{"formula": "Bi4SSe5", "sg": "Pm", "case": "sheet, 2L", "xc": "PBE+D3(BJ)", "remark": "doubtful", "electron affinity [eV]": 4.99}
{"formula": "Bi2OSe2", "case": "neutral V_Se center (4-fold site) in a sheet, 20-atom supercell, elemental reference states", "xc": "DFT-PBE", "ΔEf [eV]": 1.03}
{"formula": "alpha-VSr2O4", "sg": "I4/mmm", "case": "(001) facet, 18.8-Å-thick slab", "xc": "DFT-PBE", "remark": "doubtful: it includes the strain energy of another functional's geometry", "γ_surf [J/m²]": 0.58}
{"formula": "wurtzite SiC", "case": "(11-20) facet, H-terminated 10.8 Å slab", "xc": "DFT-PBE", "ionization potential [eV]": 5.04}
{"formula": "Ge5Sn", "sg": "I-4m2", "case": "(100) facet, H-terminated 8.2 Å slab", "xc": "DFT-PBEsol", "electron affinity [eV]": 3.75}
{"formula": "NiAl", "case": "(110) film, about 8 Å thick, with Ga for the outermost Al", "xc": "DFT (LDA)", "work function φ [eV]": 5.05}
{"formula": "1T-PtTe2", "case": "(11-20) facet, 4.1-Å-thick slab", "xc": "DFT (LDA)", "γ_surf [J/m²]": 0.82}
{"formula": "W2VSi6", "sg": "Immm", "xc": "PET-OMat-S (machine-learned potential)", "formation energy per atom [eV atom⁻¹]": -0.37}
{"formula": "MgBaGe", "case": "(100) film, about 12 Å thick, with silver in place of the outermost magnesium", "xc": "DFT-PBEsol", "avg. NN distance rNN [Å]": 2.904, "distance between the outermost atomic planes [Å]": 9.620, "dNN between a substituted site and the rest of the film [Å]": 2.641}
{"formula": "ZrSnS2Se2", "sg": "Cm", "xc": "r²SCAN+rVV10", "remark": "doubtful: it includes the strain energy of another functional's geometry", "formation energy per atom [eV atom⁻¹]": -1.04}
{"formula": "SnGe2Si5", "sg": "P3m1", "case": "Sb_Ge center (next to 1 Ge and 3 Si), sublattice concentration 1/8", "xc": "DFT-r2SCAN", "D(E) averaged from about 0.4 eV below to about 0.4 eV above EF [states/eV per atom]": 0.155}
{"formula": "PdCoFe", "sg": "I4mm", "xc": "AM05", "net spin moment [μ_B/atom]": 1.63}